r2SCAN+rVV10 predicts that ML SnSe (structure type: SnS) (at -4% biaxial strain, uniform polarization reversal at fixed lattice, at the transition state) (remark: not checked against measurements) has a closest Sn–Se contact around 5-coordinate Sn of 2.69 Å and a maximum Sn–Se bond length for Sn with coordination number 5 of 3.02 Å.